Task: estimate the rSCAN result for hawleyite (CdS) (pressure: 1 GPa).
Answer: calculated band gap 1.53 eV
In the lab, CdS (sphalerite, F-43m) at ambient pressure shows a band gap of 2.42 eV (298 K).

Q: What does HSE06@PBE give for low cristobalite (SiO2) (pressure: 6 GPa)?
A: The calculated band gap is 7.82 eV.
In experiments on SiO2 (quartz, P3121) at ambient pressure, the band gap is 9.0 eV (approximate).

Task: estimate the LDA result for Hg1 Mg1 S2 (P-4m2) (constrained to the CdHgS2 lattice).
Answer: calculated band gap 0.98 eV

Q: What does vdW-DF-C09 give for Cd1 Mg1 Se2 (R3m)?
A: The calculated band gap is 1.37 eV.